First-principles data

crystal & case & functional & remark & segregation energy from a substitutional site in bulk Al3Sc (negative if bound) [eV] \\
\hline
Zn substituting for Al at the Σ5 (210)[001] symmetric tilt grain boundary in L12 Al3Sc & substituting for Al 2.2 Å from the boundary plane, one solute atom per 1.12 nm² & r²SCAN & not checked against measurements & -0.25 \\